First-principles data

SCAN run on Al₂As₃Ga₄P₃ (Cm) (remark: doubtful: it includes the strain energy of another functional's geometry) finished: formation energy = -0.49 eV/atom